Calculated properties

We ran r2SCAN on monoclinic ordered CsAcSe₀.₅S₁.₅ (space group Pm) (uniaxial strain ε = +1.6% along [100]) and found that its energy relative to the unstrained cell is 1.510 meV/atom and its uniaxial stress, positive in tension is 0.843 GPa.

When B2 rhodium aluminide (uniaxial strain ε = -2% along [110]) is calculated with PET-OMat-S (machine-learned potential), the energy relative to the unstrained cell is 4.178 meV/atom and the uniaxial stress, positive in tension is -4.873 GPa.

We ran vdW-DF-cx on rhombohedral ordered Cd₀.₂₅Zn₀.₇₅S₀.₇₅Se₀.₂₅ (space group R3m) (+3% shear deformation between [0001] and [11-20]) and found that its energy relative to the unstrained cell is 1.158 meV/atom and its shear stress is 0.581 GPa.

When monoclinic IrN₂ (iridium pernitride) (space group P2₁/c) (uniaxial strain ε = -1.5% along [100]) is calculated with PBEsol, the energy relative to the unstrained cell is 4.866 meV/atom and the uniaxial stress, positive in tension is -11.52 GPa.

We ran r2SCAN on rhombohedral Ga₅Al₂P₃Sb₄ (space group R3m) (under biaxial strain of +3% in the (0001) plane, other dimensions fixed) and found that its energy relative to the unstrained cell is 20.68 meV/atom and its mean in-plane stress, positive in tension is 4.096 GPa.

We ran PBEsol on monoclinic K₂YBiS₄ (space group P2/m) (under uniaxial strain of +2.25% in the [100] direction, other dimensions fixed) and found that its energy relative to the unstrained cell is 3.602 meV/atom and its uniaxial stress, positive in tension is 1.954 GPa.

We ran HSE06 on tetragonal ordered Sn₀.₃₇₅Ge₀.₆₂₅ (space group P-4m2) (under biaxial strain of +1.5% in the (110) plane, other dimensions fixed) and found that its energy relative to the unstrained cell is 5.037 meV/atom and its mean in-plane stress, positive in tension is 1.896 GPa.

We ran PET-OMAD-S+D3(BJ) (machine-learned potential) on tetragonal ordered AlAs₀.₄Sb₀.₆ (space group I-4m2) (biaxially strained by -2% in the (001) plane) and found that its energy relative to the unstrained cell is 5.460 meV/atom and its mean in-plane stress, positive in tension is -1.720 GPa.

We ran PBEsol on orthorhombic silver aluminate (+1.2% shear deformation between [001] and [010]) and found that its energy relative to the unstrained cell is 0.173 meV/atom and its shear stress is 0.369 GPa.

When trigonal InGa₅As₆ (space group P31m) (uniaxial strain ε = +3% along [11-20]) is calculated with GFN1-xTB (tight binding), the energy relative to the unstrained cell is 5.226 meV/atom and the uniaxial stress, positive in tension is 2.330 GPa.

We ran PBEsol on orthorhombic CaO₃ (space group Aea2) (under biaxial strain of +1.5% in the (001) plane, other dimensions fixed) and found that its energy relative to the unstrained cell is 3.004 meV/atom and its mean in-plane stress, positive in tension is 2.600 GPa.

We ran LDA on cubic LiCaCoH₆ (space group F-43m) (biaxially strained by +1% in the (110) plane) and found that its energy relative to the unstrained cell is 0.432 meV/atom and its mean in-plane stress, positive in tension is 1.053 GPa.

We ran EAM (force field) on orthorhombic WPd₂ (space group Immm) (biaxially strained by +3% in the (001) plane) and found that its energy relative to the unstrained cell is 24.17 meV/atom and its mean in-plane stress, positive in tension is 7.756 GPa.

When wurtzite cadmium telluride (biaxially strained by +3% in the (11-20) plane) is calculated with LDA, the energy relative to the unstrained cell is 12.67 meV/atom and the mean in-plane stress, positive in tension is 2.080 GPa.

When tetragonal CdSiP₂ (cadmium silicon phosphide) (space group I-42d) (uniaxial strain ε = +1.5% along [100]) is calculated with N12, the energy relative to the unstrained cell is 1.149 meV/atom and the uniaxial stress, positive in tension is 1.300 GPa.

We ran MACE-MPA-0 (machine-learned potential) on rhombohedral CoPt₂Al₄ (space group R-3m) (biaxially strained by +1.2% in the (0001) plane) and found that its energy relative to the unstrained cell is 3.958 meV/atom and its mean in-plane stress, positive in tension is 3.496 GPa.

We ran PET-OMat-S+D3(BJ) (machine-learned potential) on monoclinic ordered YInSe₂.₅S₀.₅ (space group Cm) (uniaxial strain ε = -3% along [001]) and found that its energy relative to the unstrained cell is 3.810 meV/atom and its uniaxial stress, positive in tension is -1.469 GPa.

We ran PBEsol on tetragonal ordered Cd₀.₂Hg₀.₄Zn₀.₄Se (space group I-4m2) (biaxially strained by +1% in the (001) plane) and found that its energy relative to the unstrained cell is 0.824 meV/atom and its mean in-plane stress, positive in tension is 0.505 GPa.

We ran PET-OMAD-S+D3(BJ) (machine-learned potential) on tetragonal ordered Mg₀.₂₅Cd₀.₂₅Zn₀.₅S (space group I-42m) (uniaxial strain ε = +1.5% along [110]) and found that its energy relative to the unstrained cell is 0.939 meV/atom and its uniaxial stress, positive in tension is 0.984 GPa.

When wurtzite zinc telluride (space group P6₃mc) (+1.2% shear deformation between [11-20] and [0001]) is calculated with MS2, the energy relative to the unstrained cell is 3.104 meV/atom and the shear stress is 0.058 GPa.

When trigonal ordered Pb₂CdSe₂.₅Te₀.₅ (space group P-3m1) (under biaxial strain of +1.5% in the (0001) plane, other dimensions fixed) is calculated with WC, the energy relative to the unstrained cell is 4.656 meV/atom and the mean in-plane stress, positive in tension is 1.804 GPa.

We ran PBEsol on MgCdSSe (space group P3m1) (+2% biaxial strain in the (0001) plane) and found that its energy relative to the unstrained cell is 5.153 meV/atom and its mean in-plane stress, positive in tension is 1.597 GPa.

When Pb4CdSTe4 (space group R-3m) (-1.6% biaxial strain in the (0001) plane) is calculated with LDA, the energy relative to the unstrained cell is 3.553 meV/atom and the mean in-plane stress, positive in tension is -1.208 GPa.

When PtSSe (space group R-3m) (+1.8% shear strain between [1-100] and [0001]) is calculated with r²SCAN+D3(BJ), the energy relative to the unstrained cell is 0.265 meV/atom and the shear stress is 0.219 GPa.

When GaInAsSb (space group P3m1) (+1.5% biaxial strain in the (11-20) plane) is calculated with r2SCAN, the energy relative to the unstrained cell is 4.235 meV/atom and the mean in-plane stress, positive in tension is 1.603 GPa.

We ran rVV10 on As4S3O (space group P1) (+3% biaxial strain in the (001) plane) and found that its energy relative to the unstrained cell is 8.842 meV/atom and its mean in-plane stress, positive in tension is 1.967 GPa.

We ran MACE-MPA-0 (machine-learned potential) on tetragonal AgAlSiS₄ (space group I-4) (biaxially strained by +1% in the (001) plane) and found that its energy relative to the unstrained cell is 0.545 meV/atom and its mean in-plane stress, positive in tension is 0.388 GPa.

When monoclinic LiCuGa₂Se₂S₂ (space group C2) (biaxially strained by +2.4% in the (010) plane) is calculated with PBEsol, the energy relative to the unstrained cell is 4.856 meV/atom and the mean in-plane stress, positive in tension is 1.548 GPa.

We ran r²SCAN+D3(BJ)-ATM on wurtzite CdS (space group P63mc) (-1% uniaxial strain along [0001]) and found that its energy relative to the unstrained cell is 0.487 meV/atom and its uniaxial stress, positive in tension is -0.613 GPa.

We ran PET-MAD-S 1.6 (machine-learned potential) on kesterite CZTSe (space group I-4) (biaxially strained by +2% in the (001) plane) and found that its energy relative to the unstrained cell is 3.555 meV/atom and its mean in-plane stress, positive in tension is 1.211 GPa.

We ran SCAN+rVV10 on tetragonal SiO₂ (silica) (space group I-42d) (uniaxial strain ε = +3% along [110]) and found that its energy relative to the unstrained cell is 1.781 meV/atom and its uniaxial stress, positive in tension is 1.513 GPa.

When monoclinic RbKAuAs (space group P2₁/m) (biaxially strained by -0.75% in the (010) plane) is calculated with optB88-vdW, the energy relative to the unstrained cell is 0.520 meV/atom and the mean in-plane stress, positive in tension is -0.364 GPa.